Computed values

Br2HK (P6_3/mmc, No. 194) by optPBE-vdW -> electron effective mass 0.44 electron masses
BiCs2K2SbZn (R3m, No. 160) by DFT (LDA) -> electron effective mass 0.21 electron masses
BiLuO4 (P2/c, No. 13) by HLE16 -> electron effective mass 0.38 electron masses
Cs2Rh2SSe3 (Cm, No. 8) by DFT-HSE06 (remark: doubtful) -> electron effective mass 0.33 electron masses
S2Sb2Te (R3m, No. 160) by PBEsol+D3(BJ) -> electron effective mass 0.52 electron masses
Sr2Te3Se3 (Cm) by mTASK -> electron effective mass 0.70 electron masses
MnHfF6 (R-3) by PBEsol+U -> electron effective mass 0.54 electron masses
Ba2P2Sn (P2_1/c, No. 14) by DFT-r2SCAN -> electron effective mass 0.55 electron masses
As2OSe2 (C2/m) by r2SCAN+D3(BJ) -> electron effective mass 0.40 electron masses
Ga3In3SeTe5 (Cm, No. 8) by rVV10 (remark: doubtful: the gap is so narrow that the bands may be inverted) -> electron effective mass 0.09 electron masses
Ag3O3P (R3c, No. 161) by r2SCAN+D4 -> electron effective mass 0.48 electron masses
As2Cs3Na2Rb (P3m1, No. 156) by DFT-r2SCAN -> electron effective mass 0.17 electron masses
N2NbO4Sr2Ta (I4, No. 79) by DFT (LDA) -> electron effective mass 0.50 electron masses
Y3GaCu4O8 (C2/m) by DFT-PBEsol -> electron effective mass 0.68 electron masses
Mg5S4Se (I4/mmm, No. 139) by DFT-r2SCAN (remark: doubtful) -> electron effective mass 0.35 electron masses
BiI2O2Y (P4mm, No. 99) by rVV10 -> electron effective mass 0.23 electron masses
As2NaO7Sc (C2, No. 5) by DFT-r2SCAN -> electron effective mass 0.55 electron masses
Al3As2GaPSb (Pm, No. 6) by DFT-r2SCAN (remark: doubtful) -> electron effective mass 0.24 electron masses
BaCrCuS2Te (P2_1/m, No. 11) by DFT-r2SCAN (remark: doubtful) -> electron effective mass 0.64 electron masses
O3PdSe (C2/m, No. 12), isolated sheet, 1 layer thick by rVV10 (remark: doubtful: the gap is so narrow that the bands may be inverted) -> electron effective mass 0.87 electron masses
Mg2Cd3S3Se2 (R3m) by PBEsol+D3 -> electron effective mass 0.14 electron masses
Se2TeZn3 (I2_12_12_1, No. 24) by DFT-PBEsol -> electron effective mass 0.06 electron masses
CaClSTl (R3m, No. 160), isolated sheet, 1 layer thick by TASK -> electron effective mass 0.96 electron masses
Ga2S4Sr (I422, No. 97) by DFT-PBEsol -> electron effective mass 0.40 electron masses